Computed values

At the HSE06 ΔSCF level, an O atom (bonded to 1 Si at 1.62 Å and 1 Al at 1.70 Å with an angle of 139°; bonded to the added Al; at the Si0.75Ge0.25/SiO2 interface at the channel's upper face) at a Si dangling bond (backed by one Ge, one O and one Si) with Al in place of the Si (charge 0; 0.7 Å into the Si0.75Ge0.25 from the Si0.75Ge0.25/SiO2 interface at the channel's upper face) in a stack of HfO2/SiO2 on strained Si0.75Ge0.25(001) with the in-plane lattice constant of Si (remark: atoms' shifts narrowly missed their lab check; one small model of the interface; the alloy is an ordered stand-in) shows an O 1s XPS chemical shift from the mean line inside the amorphous SiO2 on the top face of the channel in the defect-free stack of -1.67 eV.
At the HSE06 ΔSCF on r2SCAN geometries level, an O atom (neighbours Ga at 1.84 Å (which has 4 O), Ga at 1.92 Å (5 O), In at 2.08 Å (6 O)) in amorphous indium gallium zinc oxide with an atomic ratio of In:Ga:Zn = 3:2:1 (sample 3, generated by quenching, no defect introduced) (remark: not checked against measurements; a learned potential made the glass) shows an O 1s core-level binding energy shift relative to the O average in the defect-free film of -0.28 eV.
At the PBEsol ΔSCF on r2SCAN geometries level, an O atom (bonded to 3 Hf at 2.10 to 2.45 Å and 1 La at 2.29 Å; bonded to the added La; 3.2 Å into the monoclinic HfO2(010) from the electrode's outer plane) at La on Ti's site (1.0 Å outside the electrode's outer plane) in a stack of TiN(001)/monoclinic HfO2(010)/TiN(001) capacitor (remark: atoms' shifts narrowly missed their lab check; one small model of the interface; the stack has a lower, rebuilt form; includes a wider rearrangement of the stack) shows an O 1s chemical shift relative to the same atom in the absence of the defect of 0.46 eV, an O 1s ΔBE, initial-state part (with defect minus without, same atom) of 0.28 eV and a final-state relaxation contribution to the O 1s BE shift vs. the same atom with no defect of 0.18 eV.
According to r2SCAN ΔSCF, an O atom (neighbours Ga at 1.88 Å (which has 4 O), Ga at 1.93 Å (5 O), Ga at 1.95 Å (5 O); 2.73 Å from the defect) at an O vacancy holding two H (charge 0; as two H on metals; the missing O was bonded to 1 In and 2 Ga; nearest metals Ga at 1.6 Å, Ga at 2.1 Å, In at 2.4 Å, Ga at 3.2 Å and Ga at 3.6 Å) in amorphous InGaO_x (In/Ga = 1/5) (remark: not checked against measurements; a learned potential made the glass) has an O 1s core-level binding energy shift relative to the O average in the defect-free film of -0.68 eV.
At the LAK ΔSCF on r2SCAN geometries level, an added O atom (bonded to 4 Ta at 2.02 to 2.12 Å; 3.4 Å into the electrode from the electrode's outer plane) at interstitial O (3.4 Å into the electrode from the electrode's outer plane) in a stack of m-HfO2(001) between two TaN(001) contacts (remark: atoms' shifts narrowly missed their lab check; one small model of the interface; the stack has a lower, rebuilt form; includes a wider rearrangement of the stack; the shift's zero is unsure by a few tenths of an eV; includes this model's interface dipole) shows a ΔBE(O 1s) vs. the defect-free m-HfO2(001) mean at 3–5.5 Å from the metal of -0.47 eV.
At the LAK ΔSCF on r2SCAN geometries level, an O atom (neighbours Ga at 1.86 Å (which has 5 O), In at 2.07 Å (4 O), In at 2.16 Å (5 O); 2.78 Å from the defect) at an O vacancy (charge 0; the missing O was bonded to 3 In and 1 Ga; nearest metals Ga at 1.6 Å, In at 2.1 Å, In at 2.3 Å, In at 2.6 Å and In at 3.2 Å) in amorphous InGaO_x (In/Ga = 1/1) (remark: not checked against measurements; a learned potential made the glass) shows an O 1s core-level binding energy shift relative to the O average in the defect-free film of -0.14 eV.
According to HSE06 ΔSCF on r2SCAN geometries, an O atom (neighbours Ga at 1.88 Å (which has 4 O), Ga at 1.90 Å (4 O), Ga at 1.94 Å (4 O); 2.56 Å from the defect) at an O vacancy (charge 0; the missing O was bonded to 3 Ga; nearest metals Ga at 1.4 Å, Ga at 1.8 Å, Ga at 2.2 Å, Ga at 2.8 Å and Ga at 3.0 Å) in Ga2O3 with an amorphous structure (remark: not checked against measurements; a learned potential made the glass) has an O 1s core-level binding energy shift relative to the O average in the defect-free film of 0.76 eV.
At the PBEsol ΔSCF on r2SCAN+rVV10 geometries level, an O atom (in C2H6GaO3; bonded to 2 O) of the adsorbed product of the step O-GaMe2* + O3 → O-GaMe(OOOMe)* (earlier: GaMe3 binds at O-H and loses Me as CH4) on α-cristobalite SiO2(101) with 4.9 single silanols per nm² (coverage 0.61 per nm²) (remark: not checked against measurements; the product may have lower forms; less sure, as electrons probably drifted into a level that the hole pulls down) shows a ΔBE O 1s (ref. O bonded to 2 O in gas-phase O3) of -7.11 eV.
According to RPBE ΔSCF on r2SCAN+rVV10 geometries, an O atom (bonded to Mo, and to Pd of the surface) of intact adsorbed MoO2Cl2 on uncovered (111) face of palladium (θ = 0.95 nm⁻²) (remark: not checked against measurements; at best metastable, as a reacted form is lower) has a ΔBE(O 1s) vs. O bonded to Mo in MoO2Cl2(g) (adsorbate-free surface work function Φ added) of -3.34 eV.
At the r2SCAN ΔSCF on HSE06 geometries level, an O atom (bonded to 3 Al at 1.79 to 1.98 Å; 2.0 Å from the defect's centre; 2.5 Å into the amorphous Al2O3 from the interface) at an O vacancy (charge +2; 3.8 Å into the amorphous Al2O3 from the interface) in a stack of Si(001)–Al2O3 interface (remark: atoms' shifts narrowly missed their lab check; one small model of the interface; includes a wider rearrangement of the stack; an unsure alignment) shows an oxygen 1s binding energy minus its average over the interior of the amorphous Al2O3 lacking the defect of 0.49 eV.
According to r2SCAN ΔSCF on HSE06 geometries, an O atom (bonded to 1 H at 0.97 Å and 3 Hf at 2.19 to 2.37 Å; bonded to the added H; 1.1 Å into the amorphous HfO2 from the SiO2/HfO2 interface nearest the channel's lower face) at interstitial H (charge +1; 1.2 Å into the amorphous HfO2 from the SiO2/HfO2 interface nearest the channel's lower face) in a stack of HfO2/SiO2 on Si(110) (remark: atoms' shifts narrowly missed their lab check; one small model of the interface; a final state kept from drawing electrons into an empty level) has an O 1s chemical shift relative to the same atom in the absence of the defect of 2.60 eV.
At the HSE06 ΔSCF on r2SCAN geometries level, an O atom (of a hydroxyl; neighbours In at 2.22 Å (which has 5 O), In at 2.26 Å (5 O), In at 2.27 Å (6 O); H at 1.002 Å; 1.0 Å from the defect) at interstitial H (charge +1; as a hydroxyl; nearest metals In at 2.5 Å, In at 2.6 Å, In at 2.7 Å, In at 2.8 Å and Zn at 2.9 Å) in amorphous InZnO_x (In/Zn = 5/1) (remark: a learned potential made the glass; without the cell's charged background, about 0.2 eV higher per unit of positive charge) shows an O 1s core-level binding energy shift relative to the O average in the defect-free film of 1.34 eV.
At the r2SCAN ΔSCF level, an O atom (neighbours Ga at 1.87 Å (which has 4 O), Ga at 1.89 Å (4 O), Ga at 2.15 Å (5 O)) in amorphous Ga-Zn oxide (Ga:Zn = 2:1) (defect-free, quenched sample 5) (remark: not checked against measurements; a learned potential made the glass) shows an O 1s core-level binding energy shift relative to the O average in the defect-free film of -0.11 eV.
According to r2SCAN ΔSCF on HSE06 geometries, an O atom (bonded to 1 Ga at 1.81 Å, 1 Zn at 1.91 Å and 1 In at 2.21 Å; 5.6 Å from the defect's centre; 1.7 Å into the amorphous InGaZnO4 from the interface) at an O vacancy with added 2 H (charge +4; 1.9 Å into the amorphous InGaZnO4 from the interface) in a stack of a-Al2O3/a-InGaZnO4 stack (remark: atoms' shifts narrowly missed their lab check; one small model of the interface; includes a wider rearrangement of the stack; atoms move off their sites; the passivant doesn't stay bonded at the defect) has an oxygen 1s binding energy minus its average over the interior of the amorphous InGaZnO4 lacking the defect of 0.38 eV.
According to HSE06 ΔSCF on r2SCAN geometries, an O atom (neighbours In at 2.14 Å (which has 4 O), In at 2.14 Å (4 O), In at 2.17 Å (6 O), Zn at 2.19 Å (4 O); 1.96 Å from the defect) at an O vacancy holding one H (charge -1; as H on metal; the missing O was bonded to 3 In and 1 Zn; nearest metals In at 2.0 Å, Zn at 2.2 Å, In at 2.3 Å, In at 2.3 Å and Ga at 3.0 Å) in amorphous indium gallium zinc oxide with an atomic ratio of In:Ga:Zn = 3:1:1 (remark: not checked against measurements; a learned potential made the glass; it may ionize in a larger cell; metals trap two of the electrons, and in HSE06 such forms are almost never as stable as charge +1; includes a lasting rearrangement of the glass; without the cell's charged background, about 0.2 eV higher per unit of positive charge) has an O 1s core-level binding energy shift relative to the O average in the defect-free film of -0.35 eV.
According to HSE06 ΔSCF on r2SCAN geometries, a hydroxyl's O at an O vacancy holding two H (charge +2) in amorphous indium gallium zinc oxide with an atomic ratio of In:Ga:Zn = 1:3:2 (remark: a learned potential made the glass; without the cell's charged background, about 0.2 eV higher per unit of positive charge; some sites include a lasting rearrangement of the glass) has an average O 1s binding energy shift of 8 sites with respect to the O average in the defect-free film of 1.56 eV, a shift in O 1s core-electron binding energy (ΔCEBE) from the O average of the film without defects, minimum of 8 sites of 0.76 eV and an O 1s binding energy minus its mean over O atoms in the defect-free film, highest of 8 sites of 2.38 eV.
At the HSE06 ΔSCF level, an added O atom (bonded to 1 H at 0.96 Å and 2 Al at 1.84 to 2.05 Å; 0.7 Å into the amorphous Al2O3 from the interface) at an As dangling bond (backed by one Al, one Ga and one In) with added OH (charge -1; spin moment 1 μB; 0.1 Å into the In0.5Ga0.5As from the interface) in a stack of Al2O3 on the As-terminated In0.5Ga0.5As(001) surface (remark: atoms' shifts narrowly missed their lab check; one small model of the interface; the alloy is an ordered stand-in; the mean of any spin-split line; the passivant doesn't stay bonded at the defect; the defect has rebonded away from its first site) shows an oxygen 1s binding energy minus its average over the interior of the amorphous Al2O3 lacking the defect of -0.39 eV.
At the HSE06 ΔSCF on r2SCAN geometries level, Lu on Hf's site next to interstitial Li in monoclinic HfO2 (space group P21/c) (charge 0, atom: O with 1 Li at 1.81 Å, 2 Hf at 2.05 to 2.12 Å and 1 Lu at 2.21 Å, 1.8 Å from the defect) (remark: such values missed their lab check) shows an O 1s core-level shift relative to the same site in the perfect crystal of -0.05 eV and an O 1s core-level shift with respect to the site-averaged pristine bulk value of -0.31 eV.
At the HSE06 ΔSCF on r2SCAN geometries level, an O atom (neighbours Ga at 1.82 Å (which has 4 O), Zn at 1.95 Å (4 O), Zn at 1.96 Å (4 O)) in amorphous GaZnO_x (Ga/Zn = 1/2) (sample 5, generated by quenching, no defect introduced) (remark: not checked against measurements; a learned potential made the glass) shows an O 1s core-level binding energy shift relative to the O average in the defect-free film of 0.04 eV.
According to PBEsol ΔSCF on r2SCAN+rVV10 geometries, an O atom (bonded to H and C; donating an H bond to O) of intact adsorbed acetic acid on hydroxylated hexagonal La2O3(0001), with 10.0 OH per nm² (coverage 0.83 per nm²) (remark: its lab check passed, but had no case like this; one of several forms of this termination; the surface is metastable, as it has a lower form; the substrate's O line converged slowly; at best metastable, as a reacted form is lower; a bond of the surface opens; a little less sure, as it converged slowly) has a binding energy offset of the oxygen 1s photoemission peak from the substrate's own peak of 3.30 eV.
According to PBEsol ΔSCF on HSE06 geometries, an O atom (bonded to 2 Si at 1.61 to 1.67 Å with an angle of 168°; 4.8 Å from the defect's centre; 0.5 Å into the amorphous Si4O5N2 from the interface) at an O vacancy with added H (charge -1; 2.1 Å into the amorphous Si4O5N2 from the interface) in a stack of Si(001)–Si4O5N2 interface (remark: atoms' shifts narrowly missed their lab check; one small model of the interface) has an oxygen 1s binding energy minus its average over the interior of the amorphous Si4O5N2 lacking the defect of -1.17 eV, an initial-state component of the O 1s binding-energy shift, referenced to the average peak position inside the pristine a-Si4O5N2 of -0.30 eV and a final-state contribution to the O 1s core-level shift relative to the mean line inside defect-free amorphous Si4O5N2 of -0.87 eV.
At the HSE06 ΔSCF level, an O atom (bonded to 3 Al at 1.73 to 1.87 Å; 4.8 Å from the defect's centre; 4.2 Å into the amorphous Al2O3 from the interface) at an O vacancy (charge 0; 3.1 Å into the amorphous Al2O3 from the interface) in a stack of amorphous HfO2 on amorphous Al2O3 (remark: atoms' shifts narrowly missed their lab check; one small model of the interface) shows an oxygen 1s binding energy minus its average over the interior of the amorphous Al2O3 lacking the defect of 0.14 eV.
According to HSE06 ΔSCF, an O atom (bonded to 2 Si at 1.62 to 1.63 Å with an angle of 129°; 4.1 Å from the defect's centre; 2.1 Å into the amorphous SiO2 from the interface) at an O dangling bond (backed by one Si) with added CH3 (charge 0; 4.8 Å into the amorphous SiO2 from the interface) in a stack of Si(001)–SiO2 interface (remark: atoms' shifts narrowly missed their lab check; one small model of the interface) has an oxygen 1s binding energy minus its average over the interior of the amorphous SiO2 lacking the defect of -0.60 eV.
At the LAK ΔSCF on r2SCAN geometries level, an O atom (neighbours Ga at 1.78 Å (which has 4 O), Ga at 1.79 Å (4 O); 3.28 Å from the defect) at an O vacancy holding one H (charge -1; as H on metal; the missing O was bonded to 2 Ga and 1 Zn; nearest metals Ga at 1.6 Å, Zn at 2.0 Å, Ga at 2.9 Å, Zn at 3.0 Å and Zn at 3.3 Å) in amorphous Ga-Zn oxide (Ga:Zn = 1:5) (remark: not checked against measurements; a learned potential made the glass; metals trap two of the electrons, and in HSE06 such forms are almost never as stable as charge +1; without the cell's charged background, about 0.2 eV higher per unit of positive charge) shows an O 1s core-level binding energy shift relative to the O average in the defect-free film of -0.22 eV.